First-principles data

interstitial H in amorphous In-Zn-O with an In/Zn atomic ratio of 1/2 by DD-PBE0 (remark: a learned potential made the glass; the activation energy is too high, to judge by measurements) => inter-sample standard deviation of the long-range activation barrier for migration from the deepest site, charge state +1 0.15 eV
interstitial H in amorphous InGaZnO4 (cooled at 270 K/ps) by HSE06 hybrid DFT (remark: a learned potential made the glass; the activation energy is too high, to judge by measurements) => inter-sample standard deviation of the long-range activation barrier for migration from the deepest site, charge state +1 0.23 eV
H_i in a-In-Ga-Zn-O (In:Ga:Zn = 1:3:2) by r2SCAN meta-GGA (remark: a learned potential made the glass; the activation energy is too high, to judge by measurements) => inter-sample standard deviation of the long-range activation barrier for migration from the deepest site, charge state +1 0.14 eV